DFT results

MnIr6Ga5 (Cmmm) by DFT-r2SCAN -> shortest Ir–Ga bond length 2.59 Å, shortest Mn–Ir bond length 2.65 Å
K5CoPoO2 (P4/mmm) by r2SCAN+rVV10 -> shortest Co–O bond length 1.74 Å, shortest K–O bond length 2.70 Å, shortest K–Po bond length 3.65 Å